crystal	space group	system	theory	remark	result
lone Ru adatom on the Mg-alloyed Cu(111) surface, with Mg in 25% of top-layer sites	-	-	DFT (PBEsol)	the same calculation in r2SCAN+rVV10 missed its lab check on metal adatoms; functionals disagree on its spin; the added element's arrangement is assumed	adsorption energy from the free atom (negative if bound) -4.876 eV
bare Si(100), with buckled dimers (p(2×2))	-	B atom (in B2H6; bonded to 4 H) of reacted B2H6 (rearranged), coverage 0.85 per nm²	r2SCAN+rVV10	other products may be lower	shortest bond length B-H 1.19 Å; longest bond length B-H 1.33 Å; height above the adsorbate-free surface's top heavy atom 2.0 Å
the reaction HCl* → Cl* + H* on Mo(110) precovered with 5.3 Cl per nm²	-	1.12 nm² cell	r2SCAN+rVV10//rev-vdW-DF2	the same calculation in rev-vdW-DF2 missed its lab check on clean surfaces' barriers; the layer rearranges into a higher form than its reference, and a lower one may exist; the saddle is mainly another motion than the bond's breaking	reverse activation barrier from the separately adsorbed products 2.24 eV
*SiCl3 → *SiCl2 + *Cl over Ir(111)	-	-	r2SCAN+rVV10//rev-vdW-DF2	not checked against measurements	reaction energy (each species adsorbed separately) -0.62 eV
amorphous TiO2 surface bearing 4.1 OH groups per nm²	-	tricarbonyl(1,3-cyclohexadiene)ruthenium adsorbed, cell footprint 1.46 nm²	transition-state theory on HSE06-D3(BJ)//r2SCAN+rVV10	not checked against measurements; one patch of a glass that a learned potential made	Arrhenius activation energy of molecular desorption (250 °C) 1.01 eV; log10 of the rate constant of molecular desorption in s⁻¹ (150 °C) 6.0; log10 of the rate constant of molecular desorption in s⁻¹ (250 °C) 8.4; log10 of the rate constant of molecular desorption in s⁻¹ (350 °C) 9.9; log10 of the rate constant of molecular desorption in s⁻¹ (450 °C) 11.0
NbOI2-type monolayer NbOI2	-	in a form with no polar shift, on the polar form's lattice	r2SCAN+rVV10	not checked against measurements	energy relative to the polar form 20.90 meV per 8-atom cell
gaseous CF3C≡CH	-	name: 3,3,3-trifluoropropyne	ωB97X-D3(BJ)	-	Hirshfeld charge on the CH group 0.07 e; least positive Hirshfeld charge on one C atom that bears no H -0.10 e; most positive Hirshfeld charge on one C atom that bears no H 0.24 e; Hirshfeld charge on each F atom -0.07 e
gaseous SbHBr	-	name: bromohydridoantimony	binary-encounter-Bethe (BEB) theory on Hartree-Fock orbitals with an ωB97M-V threshold	not checked against measurements	peak total electron-impact ionization cross section 9.34 Å²; electron energy at the peak of the ionization cross section 55 eV
CHF3 on a single free h-BN sheet	-	coverage 0.74 × 10¹⁴ cm⁻², molecular state	RPBE-D3//r2SCAN+rVV10	not checked against measurements	adsorption energy (negative if bound) -0.15 eV
Ni5Al3	Cmmm	stoichiometric crystal, with the a axis shorter than b	r2SCAN + transition-state theory with r2SCAN vibrations	this method missed its lab check on diffusion in compounds; a lower path may exist	Arrhenius activation energy at 300 °C of the net-transport (not tracer) diffusivity of whole formula units (along a) 3.82 eV; log10 of the net-transport (not tracer) diffusivity of whole formula units in cm²/s at 100 °C (along a) -51.3; log10 of the net-transport (not tracer) diffusivity of whole formula units in cm²/s at 300 °C (along a) -33.4; log10 of the net-transport (not tracer) diffusivity of whole formula units in cm²/s at 400 °C (along a) -28.4; prefactor of the net-transport (not tracer) diffusivity of whole formula units (along a) 2 cm²/s; activation volume of the net-transport (not tracer) diffusivity of whole formula units (along a) 0.94 atomic volumes
SiO2(0001) (α-quartz, 9.7 geminal SiOH/nm²)	-	etch step (*O)SiF3 + HCl(g) + H2O(g) → *OH + H2O(g) + SiClF3(g) (HCl breaking the last Si-O back bond, with H2O as the proton's relay; once the site has reacted with 1 HF), computational cell spanning 1.44 nm² in the surface plane	HSE06-D3(BJ)//r2SCAN+rVV10 with a ωB97M-V cluster correction	not checked against measurements; a better way to the gas may need less	desorption energy of both gaseous products 1.30 eV
CuAl	No. 12	Ti_Al defect, Al site, Wyckoff position 4i, nearest neighbor Cu at 2.43 Å, β = 125°	r2SCAN + defect scattering theory	not checked against measurements	residual resistivity in the dilute limit (averaged over directions) 24.4 μΩ cm per at.%; residual resistivity in the dilute limit (along a) 30.1 μΩ cm per at.%; residual resistivity in the dilute limit (along b) 20.3 μΩ cm per at.%; residual resistivity in the dilute limit (along c) 23.2 μΩ cm per at.%
cleavage of adsorbed SiI3N(C(CH3)(NCH3))(CH3) into surface-bound N,N'-dimethylacetamidinate and SiI3 on the nickel-terminated (100) face of delta-Ni2Si (axes chosen so that b < a < c)	-	Me-amd: N,N'-dimethylacetamidinate	r2SCAN+rVV10//rev-vdW-DF2	not checked against measurements; a lower, chelated state may have been missed	reaction energy (each species adsorbed separately) -1.92 eV
orthorhombic YF3	Pnma	Sn on Y's site	DD-RSH-CAM	-	distance from the Sn atom to its nearest neighbour, F (charge +1) 1.99 Å; displacement of the Sn atom from the lattice site (charge +1) 0.08 Å; distance from the Sn atom to its nearest neighbour, F (charge -1) 2.42 Å; displacement of the Sn atom from the lattice site (charge -1) 0.10 Å; distance from the Sn atom to its nearest neighbour, F (charge -2) 2.40 Å; displacement of the Sn atom from the lattice site (charge -2) 0.36 Å
Br⁻ formation from gas-phase RhOBr⁻ by neutral loss of RhO	-	-	ωB97M-V//ωB97X-D3(BJ)	not checked against measurements	dissociation energy at 0 K 2.48 eV
formation of Mo(NH)F* and HF* from Mo(NH)F2* and H* on the (001) facet of β-Mo2N terminated by both molybdenum and nitrogen	-	-	r2SCAN+rVV10//rev-vdW-DF2	the same calculation in rev-vdW-DF2 missed its lab check	activation barrier from the separately adsorbed reactants 1.65 eV
vapor-phase ligand metathesis of MoCl4 with AlH(CH3)2 giving MoHCl3 and Al(CH3)2Cl	-	-	ωB97M-V//ωB97X-D3(BJ)	not checked against measurements	reaction enthalpy at 298 K -74.3 kJ/mol; Gibbs energy of reaction at 100 °C and 1 bar -79.4 kJ/mol; Gibbs energy of reaction at 200 °C and 1 bar -81.2 kJ/mol; Gibbs energy of reaction at 300 °C and 1 bar -83.0 kJ/mol; Gibbs energy of reaction at 400 °C and 1 bar -84.8 kJ/mol
amorphous Al2O3 surface bearing 7.2 OH groups per nm²	-	reaction C4H12NOSi* + H2 → C4H13NOSi + H* at a full inhibitor layer of bis(dimethylamino)dimethylsilane (bound by SiMe2(NMe2)2 + H* → SiC4H12N* + C2H7N; 1.8 per nm²), cell footprint 1.11 nm²	r2SCAN+rVV10	this method missed its lab check on layers' densities and losses; an unconfirmed saddle; one patch of a glass that a learned potential made; the slab has a lower form	activation barrier (from the adsorbed state) 1.91 eV; transition-state energy (relative to the separated reactants) 1.80 eV
Ca-doped SrTiO3 perovskite (4 Ca replacing Sr per 8 f.u.)	-	pseudomorphic (110) film on SrRuO3, one SQS supercell, P1 symmetry	r2SCAN+rVV10	not checked against measurements; functionals give different space groups; for one orientation of the dopants	mean in-plane stress (positive if tensile) 4.2 GPa; imposed biaxial strain (positive if tensile) 1.09 %
cyclo-C(CHCH2)CHCHCHCHCH_ads at the Ru(10-15) surface	-	-	detailed balance with unit sticking on optB88-vdW//rev-vdW-DF2	the same calculation in rev-vdW-DF2 missed its lab check on binding energies	log10 of the desorption rate constant in s⁻¹ (200 °C) -19.9; log10 of the desorption rate constant in s⁻¹ (300 °C) -13.1; log10 of the desorption rate constant in s⁻¹ (400 °C) -8.3
amorphous InGaZnO4 of low density (5.24 g/cm³)	-	Zn atom (bonded to 4 O at 1.90 to 2.14 Å), defect-free, quenched sample 7	HSE06 on r2SCAN geometries	such values missed their lab check; a learned potential made the glass	quadrupole coupling C_Q of ⁶⁷Zn -23.5 MHz
elementary step AlH(CH3)2* + TiBr4* → AlH(CH3)2Br* + TiBr3* on Al-terminated Al3Ti(110)	-	-	harmonic transition-state theory on RPBE//rev-vdW-DF2	the program warned about an electronic state	log10 of the forward rate constant in s⁻¹ (200 °C, per site at unit coverages) 8.4; log10 of the forward rate constant in s⁻¹ (300 °C, per site at unit coverages) 9.2; log10 of the forward rate constant in s⁻¹ (400 °C, per site at unit coverages) 9.8; log10 of the backward rate constant in s⁻¹ (300 °C, per site at unit coverages) 10.0
isolated neutral La–W diatomic system	-	minimum-energy electronic state among those found	scalar-relativistic r2SCAN	-	energy of the next electron configuration found above the lowest (0.4 Å apart) 0.82 eV; energy of the next electron configuration found above the lowest (0.6 Å apart) 0.07 eV; energy of the next electron configuration found above the lowest (0.7 Å apart) 0.83 eV; energy of the next electron configuration found above the lowest (0.8 Å apart) 0.69 eV; energy of the next electron configuration found above the lowest (0.9 Å apart) 0.99 eV; energy of the next electron configuration found above the lowest (1.2 Å apart) 0.45 eV
Si dangling bond backed by two C and one N near the nitrided SiO₂/4H-SiC(11-20) interface	-	0.6 Å into the 4H-SiC from interface 1, total charge 0, reaction: Si-H + NH3 → Si-NH2 + H2	hybrid DFT (HSE06)	one path at one site in one model; a lower spin state wasn't relaxed; not checked against measurements	energy of the transition state relative to the neutral passivated site alone and NH3 in the gas 4.70 eV